First-principles data

Calculations on C6H4BrHgNO2 (space group C2/c) with HSE06 yield a calculated monolayer band gap of 4.23 eV.

With r2SCAN+rVV10, we obtain for Sn3O4 (space group P21/c) a calculated monolayer band gap of 3.19 eV and a calculated monolayer band gap with spin-orbit coupling of 3.17 eV.

Calculations on SrCaPdZn (space group R3m) with r2SCAN+rVV10 yield a calculated monolayer band gap of 0.00 eV.

Calculations on Al2SeS2 (space group C2/m) with HSE06 yield a calculated monolayer band gap of 2.96 eV.